Simulation summary

Sc2AlN3 (Cmc21), (100) surface, 5.3 Å film by DFT-PBE (remark: doubtful: it includes the strain energy of another functional's geometry) => γ$_{surf}$ 1.52 J/m²
delta′-Ti$_2$N (I4$_1$/amd), neutral interstitial O atom (O$_\text{i}$), 30-atom cell by DFT-PBEsol => maximum host-atom displacement 0.057 angstrom
TaNbN$_2$ (Pmm2) by DFT (LDA) => formation energy per atom -1.58 eV/atom
HgZn$_4$S$_3$Se$_2$ (Cm), neutral Hg antisite on the Zn site (Hg$_\text{Zn}$) (site 4 of 4), 30-atom cell by DFT-PBEsol => calculated HOMO-LUMO gap 0.136 eV